Simulation summary

r2SCAN+rVV10 run on Bi₃PtBa₃ in C2/m, #12 finished: states at the Fermi level per eV per atom of its element (Ba 5d) = 0.22, states at the Fermi level per eV per atom of its element (Pt 5d) = 0.40, states at the Fermi level per eV per atom of its element (Bi 6s) = 0.015, states at the Fermi level per eV per atom of its element (Bi 6p) = 0.45
r2SCAN run on Ir₇V₃ in C2/m, #12 finished: states at the Fermi level per eV per atom of its element (V 3d) = 1.11, states at the Fermi level per eV per atom of its element (Ir 5d) = 0.44
r2SCAN run on Sc₂NiN₂ in I4/mmm, #139 finished: states at the Fermi level per eV per atom of its element (Ni 3d) = 0.26, states at the Fermi level per eV per atom of its element (Sc 3d) = 0.099, states at the Fermi level per eV per atom of its element (N 2p) = 0.071
r2SCAN+rVV10 run on K3LiU2Se6 in C2/m finished: states at the Fermi level per eV per atom of its element (U 6d) = 0.057, states at the Fermi level per eV per atom of its element (U 5f) = 0.95, states at the Fermi level per eV per atom of its element (Se 4p) = 0.046